PBEsol predicts that trigonal Li2 Mg2 P4 Sr3 (P-3m1) has an effective mass of electrons of 0.40 mₑ.
PET-OMAD-S (machine-learned potential) gives tetragonal Mo4 W5 (I4/mmm) (-1% biaxial strain in the (100) plane) (remark: without LO-TO splitting) a highest phonon wavenumber at q = 0 (without LO–TO splitting) of 253 cm⁻¹.
PBEsol gives tetragonal Ba1 Ge2 Si1 Zn1 (I4mm) (remark: doubtful) a free-carrier plasma energy in the c direction of 2.261 eV and a ρ0λ along c of 63.71 10⁻¹⁶ Ω m².
MS1 gives orthorhombic C1 Nb1 Ta1 (Fmmm) a N(E) within ~0.2 eV of EF of 0.442 states/eV per atom.
HSEsol gives rhombohedral Mg1 P2 Rb4 (R-3m) (on the lattice of Rb4CdP2) a calculated band gap Eg of 1.01 eV.
DD-RSH-CAM+SOC predicts that rhombohedral O8 Se2 Sn1 Tl2 (R-3m) has a calculated direct gap Eg,dir of 5.314 eV.
WC+SOC predicts that tetragonal In1 Mg2 Zr1 (P4/mmm) has a N(E) within ~0.2 eV of EF of 0.504 states/eV per atom and a Fermi-surface average of vF of 4.305 10⁵ m/s.
EAM (force field) gives CoNi3 (R-3m) a VRH shear modulus G of 79.92 GPa, a Hill-averaged Young's modulus of 208.8 GPa, a c11 of 313.5 GPa, a c12 of 125.5 GPa, a c13 of 100.7 GPa and a c33 of 335.4 GPa.
HSEsol predicts that Gd3AlC (Pm-3m) has a lowest optical-branch frequency at the BZ center (negative for an imaginary mode) of 67.09 cm⁻¹.
HSE06 gives monoclinic Mg1 Pb4 Se5 (C2/m) a formation energy of -0.74 eV per atom.
SOGGA gives tetragonal Co1 Ga3 Ti2 (P4/mmm) an average volume per atom of 13.8 Å^3/atom.
r²SCAN predicts that rhombohedral ordered AlSb0.75As0.25 (R-3m) has an average volume per atom of 22.1 Å^3/atom.
vdW-DF2 gives LiAuH2 (R-3m) an average volume per atom of 12.2 Å^3/atom.
MS2 predicts that tetragonal Al6 Cu1 Ta1 (P4/mmm) has a N(E) within ~0.2 eV of EF of 0.517 states/eV per atom.
HSE12s gives VWCuPt (Pmmm) a lowest optical-branch frequency at the BZ center (negative for an imaginary mode) of 105.5 cm⁻¹.
DD-RSH-CAM predicts that orthorhombic Al2 Ga1 In1 P4 (Amm2) has a calculated band gap Eg of 2.24 eV.